First-principles data

Zr$_\text{i}$ in AlN (lowest-energy structure on the migration pathway) was studied in DFT-PBEsol (remark: not checked against measurements), where its lowest principal value of the elastic dipole (positive if it expands the crystal) (charge +2, Fermi level at the valence band top) equals 21.7 eV, its middle principal value of the elastic dipole (positive if it expands the crystal) (charge +2, Fermi level at the valence band top) equals 22.4 eV and its highest principal value of the elastic dipole (positive if it expands the crystal) (charge +2, Fermi level at the valence band top) equals 41.1 eV.

La on Hf's site in HfZrO4 (Pc) (polar orthorhombic phase, Hf and Zr in alternate (001) planes, charge 0, spin 1/2, about C1 symmetry, nucleus: O with 2 Hf at 2.13 to 2.20 Å, 1 Zr at 2.27 Å and 1 O at 2.28 Å, with the most spin) was studied in DFT-HSE06 (remark: a lower, rearranged state exists; the defect's images may have set the spin's place), where its isotropic ¹⁷O hyperfine coupling a equals -58.3 MHz, its axial ¹⁷O hyperfine coupling b (A∥ = a + 2b) equals -89.4 MHz, its quadrupole coupling eQVzz/h of ¹⁷O equals -8.65 MHz, its field-gradient asymmetry η equals 0.05, its net spin on the atom (in its Voronoi cell) equals 0.562 electrons and its net s spin on the atom (in its PAW sphere) equals 0.011 electrons.

The reaction Ru(chd)(CO)2* + H2 → RuH(CO)2(chd·H)* (and then RuC8H10O2 leaves to the gas) on amorphous Si3N4 with 4.3 NH2 and 4.3 NH per nm², carrying the product of Ru(chd)(CO)3 → Ru(chd)(CO)2* + CO (in-plane cell area 1.16 nm²) was studied in rev-vdW-DF2//r2SCAN+rVV10 (remark: not checked against measurements; its edge-sharing tetrahedra may be unusually reactive; one patch of a glass that a learned potential made; the slab has a lower form), where its activation barrier (from the adsorbed state) equals 0.86 eV, its transition-state energy (relative to the separated reactants) equals 0.68 eV, its reaction energy (from the separated reactants to the adsorbed products) equals 0.03 eV, its reaction energy (from the separated reactants to the separated products) equals 0.67 eV and its desorption energy of the gaseous product equals 0.64 eV.

an adlayer of CH on Mo(321) (1.11 nm² cell) was studied in rev-vdW-DF2 (remark: the surface itself rearranges), where its mean formation energy per adsorbate (9.0 per nm², against CH4(g) and H2(g)) equals 0.44 eV, its mean formation energy per adsorbate (10.8 per nm², against CH4(g) and H2(g)) equals 0.45 eV and its mean formation energy per adsorbate (12.6 per nm², against CH4(g) and H2(g)) equals 0.77 eV.

Within B2GP-PLYP-D3(BJ)//ωB97X-D3(BJ), the gas-phase dissociative electron attachment e⁻ + Si(OMe)3(OEt) → Si(OMe)3 + OEt⁻ (remark: not checked against measurements) is found to have a thermochemical threshold energy at 0 K of 3.70 eV.

the gas-phase ion-pair formation e⁻ + SO2Cl → SO2⁺ + Cl⁻ + e⁻ was studied in PBE0-D3(BJ)//ωB97X-D3(BJ) (remark: not checked against measurements), where its thermochemical threshold energy at 0 K equals 9.45 eV.

An In atom (bonded to 5 O; to 6 O without the defect; 2.62 Å from the defect) at an O vacancy holding one H (charge -1; as H on metal; the missing O was bonded to 2 In, 1 Ga and 1 Zn; nearest metals Ga at 1.7 Å, Zn at 2.6 Å, In at 2.6 Å, In at 3.0 Å and Zn at 3.4 Å) in amorphous InGaZnO$_{4}$ with a low mass density of 4.75 g cm⁻³ was studied in DFT-r2SCAN (remark: not checked against measurements; a learned potential made the glass; it may ionize in a larger cell; metals trap two of the electrons, and in HSE06 such forms are almost never as stable as charge +1; includes a lasting rearrangement of the glass; without the cell's charged background, about 0.2 eV higher per unit of positive charge; with the core hole its sign may differ), where its initial-state In 1s binding-energy shift (relative to its element's mean in the defect-free film) equals -0.01 eV and its initial-state In 1s binding-energy shift (relative to the same atom without the defect) equals 0.23 eV.

W-site La in free-standing 2H-WSe$_{2}$ single layer was studied in rev-vdW-DF2 (remark: not checked against measurements), where its formation energy when neutral (from double-hcp La and bcc W) equals 1.15 eV.